Sc<sub>2</sub>Ir<sub>2</sub>Ga (space group Immm, No. 71), Mössbauer hyperfine parameters of 193Ir; r²SCAN; isomer shift against Ir metal (Ir): 1.32 mm/s
La<sub>2</sub>IrGe<sub>3</sub> (space group Fmmm, No. 69), Mössbauer hyperfine parameters of 193Ir; r²SCAN; isomer shift against Ir metal (Ir): 0.29 mm/s